Within r²SCAN, B5N4As [No. 82] (remark: doubtful) is found to have an electron effective mass m* of 0.35 m_0. Cs2AlF5 [P4/mmm] was studied in WC, where its electron effective mass m* equals 0.61 m_0.